[r2SCAN+rVV10] AgCuZnGeTe₄ (I4̄): rms displacement at 298 K (Ge, c) = 0.105 Å, rms displacement at 298 K (Ge, perpendicular to c) = 0.108 Å, rms displacement at 298 K (Te, c) = 0.112 Å, rms displacement at 298 K (Te, perpendicular to c) = 0.116 Å
[HSE06 + spin-orbit coupling] In0.1875Al0.8125N/Al0.25Ga0.75N on GaN(10−10) (remark: the electron barrier from the first layer into the second missed its lab check): electron barrier from the first layer into the second = 0.039 eV, calculated first layer's gap = 3.803 eV